First-principles data

Q: What does rev-vdW-DF2 give for Mo((CH3)3CN)2(N(CH3)2)2 adsorbed on Mo(110) precovered with 24.0 B per nm² (lateral cell area: 1.75 nm²) (remark: the search may have missed a lower arrangement of the layer)?
A: The shortest bond from adsorbate Mo to surface B is 2.33 Å and the longest C-C bond length within the adsorbate is 1.55 Å.